1. PtCu2, (001)-oriented film, ~11 Å thick, outermost Cu replaced by Fe: r²SCAN+SOC vacuum work function 4.9 eV